r²SCAN run on IrRh₆In (P4/mmm, tetragonal) finished: mass density = 13.28 g/cm³, mean distance to the closest neighbouring atom = 2.682 Å, a-axis lattice constant = 3.850 Å, lattice parameter c = 7.799 Å, mean In-site bond distance (CN = 12) = 2.783 Å
DFT-LDA run on Pt₂GaSi (P2₁/m, monoclinic) finished: density of states within about 0.2 eV of the Fermi energy = 0.230 states/eV per atom
DFT-LDA run on Ge3SbO4F3 (R3), on the lattice of Ge3PO4F3 finished: calculated lowest direct bandgap = 2.612 eV
PET-OMAD-S (machine-learned potential) run on Zn4S2SeTe (Pm) finished: enthalpy of formation = -0.6 eV per atom
HSE06+D3(BJ) run on VSeS (Pm, monoclinic), spins alternating (001) planes finished: highest spin moment of any atom = 1.427 μB
GGA-PBEsol run on Au2Bi3 (P63/mmc) finished: elastic stiffness c33 = 106.2 GPa, elastic stiffness c44 = 8.54 GPa, Poisson's ratio (Voigt–Reuss–Hill average) = 0.452, polycrystalline longitudinal sound velocity = 2.684 km/s, polycrystalline shear wave velocity = 0.797 km/s, Debye temperature ΘD from the average sound velocity = 90.44 K
r²SCAN+D3(BJ)-ATM run on AlB2 (P6/mmm), -1% uniaxial strain along [1-100] finished: density of states within about 0.2 eV of the Fermi energy = 0.115 states/eV per atom, strain energy per atom = 1.658 meV per atom, applied uniaxial stress (σ > 0 for tension) = -6.306 GPa
PET-OMat-S (machine-learned potential) run on CoNiCu₄Al₄ (Cm, monoclinic), -0.5% uniaxial strain along [001] finished: volume per atom = 13 Å3/atom
HSE run on CaTlInPbCl₆ (R3, rhombohedral), on the lattice of CaTlInPbBr6 finished: calculated lowest direct bandgap = 4.387 eV
HSE run on ordered Ba₀.₇₅Ca₀.₂₅S (Pm3̄m, cubic) finished: volume per atom = 31 Å3/atom
r²SCAN+rVV10 run on CuN3 (I41/amd), at 4 GPa finished: a-axis lattice constant = 7.429 Å, lattice parameter c = 5.920 Å, mass density = 4.293 g/cm³, mean distance to the closest neighbouring atom = 1.379 Å, minimum first-shell distance around Cu = 1.958 Å, longest Cu bond length in the first coordination shell = 1.958 Å [measured: CuN3 (tetragonal, I41/a) at ambient pressure: density = 3.26 g/cm³ (298 K)]
GGA-PBEsol run on LuZnSbO (P4/nmm, tetragonal) finished: volume per atom = 18 Å3/atom
SevenNet-0 (machine-learned potential) run on Fe₂Co₃Ni₂ (R3m, rhombohedral) finished: softest optical mode frequency at q = 0 (negative if unstable) = 14.39 cm^-1
r²SCAN+rVV10 run on Ti2ZrMoSe8 (C2/m), +3% biaxial strain in the (100) plane, other dimensions held finished: density of states within about 0.4 eV of the Fermi energy = 0.317 states/eV per atom, spin polarization around the Fermi energy = 63.95 %, highest spin moment of any atom = 1.713 μB, strain energy per atom = 16.75 meV per atom, half-trace of the in-plane stress tensor (compression negative) = 3.613 GPa
GGA-PBEsol run on CoFeBi2O8 (Cmmm) finished: density of states within about 0.4 eV of the Fermi energy = 0.480 states/eV per atom, spin polarization around the Fermi energy = -46.58 %, highest spin moment of any atom = 1.970 μB
GW (G₀W₀@r²SCAN) run on B₂SbAs (Cm, monoclinic), +3% uniaxial strain along [100] finished: calculated energy band gap = 1.2 eV
PET-OMAD-S (machine-learned potential) run on CaIn₂CdCl₆ (R3, rhombohedral) finished: bulk modulus B = 26 GPa
PET-OMat-S (machine-learned potential) run on HfMo2Se2Te4 (P3m1) (remark: doubtful: it includes the strain energy of another functional's geometry) finished: enthalpy of formation = -0.6 eV per atom
GW (G₀W₀@LDA) run on ordered Rb₀.₅K₀.₅Br₀.₅I₀.₅ (P4/mmm, tetragonal) (remark: doubtful: the result may have an error that comes from the set-up or the analysis) finished: calculated energy band gap = 6.2 eV
GGA-PBEsol run on B₂NP (Pmn2₁, orthorhombic) finished: bulk modulus B = 228 GPa
PET-MAD-S 1.6 (machine-learned potential) run on Pb₃Ge₂Sn (I4̄m2, tetragonal), -2.25% biaxial strain in the (001) plane, other dimensions held finished: strain energy per atom = 10.77 meV per atom, half-trace of the in-plane stress tensor (compression negative) = -2.360 GPa
PET-OMAD-S+D3(BJ) (machine-learned potential) run on TiZr₂S₅Se (Cm, monoclinic), -0.75% biaxial strain in the (001) plane finished: volume per atom = 19 Å3/atom
PBEsol+SOC run on fluorite AmO₂, +1.5% biaxial strain in the (001) plane (remark: doubtful) finished: calculated energy band gap = 0.0 eV
PBEsol+SOC run on Co (Fm-3m), -3% uniaxial strain along [001] finished: calculated energy band gap = 0.0 eV [measured: unstrained Co (A1, Fm-3m): band gap = 0 eV (metallic, no gap)]
r²SCAN run on ScPtAu₇ (Imm2, orthorhombic) finished: calculated energy band gap = 0.0 eV
DFT-LDA run on RuAg3Co2 (P3m1) finished: density of states within about 0.2 eV of the Fermi energy = 0.998 states/eV per atom, spin polarization around the Fermi energy = -27.90 %, highest spin moment of any atom = 1.706 μB
HSE12s run on ordered Ta₀.₅Nb₀.₅S₂ (P3̄m1, trigonal), +1% biaxial strain in the (0001) plane finished: calculated energy band gap = 0.0 eV
PET-OMAD-S (machine-learned potential) run on Au4Ge (I4/m) finished: volume per atom = 17 Å3/atom
GGA-PBEsol run on WIrCo2 (Cmcm), -1.6% biaxial strain in the (010) plane finished: volume per atom = 12 Å3/atom
HSE run on Sn₄H₈N₂S₂ (C2/c, monoclinic), -1% biaxial strain in the (001) plane finished: calculated lowest direct bandgap = 2.778 eV
HSE run on La₃TaS₇ (Cmcm, orthorhombic), +2% biaxial strain in the (001) plane finished: longest S bond length in the first coordination shell = 2.906 Å, (001) out-of-plane strain = -1.087 %
AM05 run on Cu3Co4Ni5 (Pmm2) finished: total magnetic moment per atom = 0.8 μB per atom